Calculated properties

| Formula | Symmetry | System | Functional | Remark | Result |
|---|---|---|---|---|---|
| indium-doped wurtzite AlN (16.7% of cation sites) | - | (0001) epitaxial film, biaxial strain of +1%, alloy modelled by one Al40In8N48 SQS, spatially uniform P reversal passing through hexagonal BN-like layers | HSE06 on r2SCAN+rVV10 geometries | - | calculated band gap Eg (at the transition state) 3.61 eV |
| Cu at the (11-21)[1-100] symmetric tilt grain boundary in hcp Ru | - | substituting on the most compressed Ru site, one solute atom per 0.84 nm² | r2SCAN meta-GGA | this method missed its lab check | segregation energy ΔE_seg from a bulk Ru substitutional site (negative if bound) -0.23 eV |
| gas-phase reaction CF3C(O)CCOH → CF3C(O)CCO + H | - | - | CCSD(T)//PBE0-D3(BJ) | not checked against measurements | 298 K enthalpy of reaction 303.8 kJ mol⁻¹ |
| amorphous SiO2 surface with an OH density of 4.1 nm⁻² | - | reaction O-H* + SiH3Cl → O-SiH2Cl* + H2, 1.45 nm² of surface per supercell | optB88-vdW//r2SCAN+rVV10 | r2SCAN+rVV10 missed its lab check on barriers; one patch of a glass that a learned potential made; the slab has a lower form | energy barrier with respect to the adsorbed state 1.28 eV; TS energy relative to separated reactants 0.61 eV |
| GaSb | F-43m | sulfur replacing antimony at the intrinsic stacking fault on the (111) plane, net charge +1 e | r2SCAN meta-GGA | not checked against measurements | dopant segregation energy at the site closest to the fault plane, taken from the side of the polar fault with the lower dopant energy, negative values meaning segregation is favored -0.006 eV |
| Al3Li | Pm-3m | paired Al and Li vacancies | DFT (PBEsol) | the same calculation in r2SCAN missed its lab check on diffusion in compounds; its lowest form is 2 × Li vacancy plus Li on Al's site | migration barrier 0.49 eV; Q (formation plus migration), stoichiometric crystal at 300 °C 2.09 eV; Em relative to the lowest metastable minimum on the path 0.42 eV |
| decomposition of surface-bound NHNH to 2 surface-bound NH fragments on the Ir(211) facet | - | - | r2SCAN+rVV10//rev-vdW-DF2 | the same calculation in rev-vdW-DF2 missed its lab check | forward barrier Ea,fwd, referenced to the adsorbed reactant 0.97 eV; TS energy vs. gas-phase reactant -2.32 eV |
| Pca21-phase HfO2 with Ce on 6.25% of cation sites, the Ce dopants taking adjacent cation planes normal to the polar phase's c axis in succession | - | σ = 0, Hf30Ce2O64 supercell | r2SCAN+rVV10 | - | density 10.281 g/cm3; effective frequency of the polar phonons 302 1/cm |